Q: What does DD-RSH-CAM give for interstitial N in Al8SbAs7 (F-43m) (an ordered alloy)?
A: The closest nitrogen–arsenic distance, charge state +1 is 1.80 Å, the closest nitrogen–aluminum distance, charge state 0 is 1.80 Å, the closest nitrogen–aluminum distance, charge state -1 is 1.78 Å, the closest nitrogen–aluminum distance, charge state -2 is 1.86 Å and the closest nitrogen–aluminum distance, charge state -3 is 1.89 Å.